Calculated properties

Task: estimate the PBEsol on r2SCAN geometries result for dissolved Ir in Ta2N (space group P-31m) (rich limits set by the pure elements or spontaneous vacancies, ignoring other compounds) (remark: the same calculation in r2SCAN missed its lab check).
Answer: activation energy for Ta-vacancy-mediated diffusion at equilibrium under Ta-rich conditions, referenced to the most stable site 5.55 eV and N-rich equilibrium activation enthalpy of diffusion via V_Ta, with its most stable site as the zero of energy 3.96 eV

Task: estimate the r²SCAN result for Mn dissolved in TaN (space group No. 189) (rich limits set by the pure elements or spontaneous vacancies, ignoring other compounds) (remark: this method missed its lab check; may not be converged with the cell's size; this route is in doubt).
Answer: activation energy for Ta-vacancy-mediated diffusion at equilibrium under Ta-rich conditions, referenced to the most stable site 7.13 eV and N-rich equilibrium activation enthalpy of diffusion via V_Ta, with its most stable site as the zero of energy 4.43 eV

Q: What does PBEsol on r2SCAN geometries give for Fe dissolved in Ta2C (space group No. 164) (rich limits set by the pure elements or spontaneous vacancies, ignoring other compounds) (remark: the same calculation in r2SCAN missed its lab check)?
A: The activation energy for Ta-vacancy-mediated diffusion at equilibrium under Ta-rich conditions, referenced to the most stable site is 7.99 eV and the C-rich equilibrium activation enthalpy of diffusion via V_Ta, with its most stable site as the zero of energy is 6.99 eV.